r2SCANh gives monoclinic InGa<sub>2</sub>N<sub>3</sub> in Cc, monoclinic (remark: without LO-TO splitting) a highest phonon wavenumber at q = 0 (without LO–TO splitting) of 683 cm^-1.
PBEsol+U gives rhombohedral Pb<sub>2</sub>FeNbO<sub>6</sub> in R3, rhombohedral (remark: without LO-TO splitting) a highest phonon wavenumber at q = 0 (without LO–TO splitting) of 774 cm^-1.
DFT-r2SCAN gives monoclinic potassium lutetium tungstate (KLuW<sub>2</sub>O<sub>8</sub>) in C2/c, monoclinic (remark: without LO-TO splitting) a highest phonon wavenumber at q = 0 (without LO–TO splitting) of 941 cm^-1.
DFT-r2SCAN gives trigonal Li<sub>2</sub>ZnS<sub>2</sub> in P3m1, trigonal (remark: without LO-TO splitting) a highest phonon wavenumber at q = 0 (without LO–TO splitting) of 453 cm^-1.
DFT-r2SCAN gives hexagonal MgNb<sub>2</sub>O<sub>4</sub> in P6<sub>3</sub>/mmc, hexagonal (remark: without LO-TO splitting) a highest phonon wavenumber at q = 0 (without LO–TO splitting) of 776 cm^-1.
r2SCAN+U predicts that perovskite CdVO<sub>3</sub> (remark: without LO-TO splitting) has a highest phonon wavenumber at q = 0 (without LO–TO splitting) of 747 cm^-1.
r2SCANh gives triclinic Y<sub>7</sub>Ta<sub>3</sub>O<sub>18</sub> in P-1, triclinic (remark: without LO-TO splitting) a highest phonon wavenumber at q = 0 (without LO–TO splitting) of 874 cm^-1.
DFT-r2SCAN gives cubic tantalum dioxybromide (TaO<sub>2</sub>Br) in Im-3, cubic (remark: without LO-TO splitting) a highest phonon wavenumber at q = 0 (without LO–TO splitting) of 953 cm^-1.
DFT-r2SCAN gives monoclinic lithium disilicate (Li<sub>2</sub>Si<sub>2</sub>O<sub>5</sub>) in P2<sub>1</sub>/c, monoclinic (remark: without LO-TO splitting) a highest phonon wavenumber at q = 0 (without LO–TO splitting) of 1159 cm^-1.
DFT-HSE06 gives o-zirconium(IV) nitride (remark: without LO-TO splitting) a highest phonon wavenumber at q = 0 (without LO–TO splitting) of 796 cm^-1.
r2SCANh predicts that orthorhombic neodymium tantalate (NdTaO<sub>4</sub>) in Cmc2<sub>1</sub>, orthorhombic (remark: without LO-TO splitting) has a highest phonon wavenumber at q = 0 (without LO–TO splitting) of 843 cm^-1.
r2SCAN+U gives rhombohedral tungsten(VI) oxide (WO<sub>3</sub>) in R3, rhombohedral (remark: without LO-TO splitting) a highest phonon wavenumber at q = 0 (without LO–TO splitting) of 1004 cm^-1.